DFT results

[r²SCAN] cubic SnGe [F-43m], (100)-oriented surface: specific surface energy = 0.8 J m-2
[PBEsol+DMFT at 600 K with no U on the anions, paramagnetic, from the conductivity under 0.5 eV] trigonal FeBi2O6 [P321]: DMFT plasma energy from the partial conductivity sum rule with a cutoff of 0.5 eV = 1.77 eV
[r²SCAN+U] trigonal WTi2O6 [P-31m]: calculated E_g = 0.4 eV
[r²SCAN] tetragonal AlPt3Fe2 [P4/mmm]: E_form = -0.6 eV/atom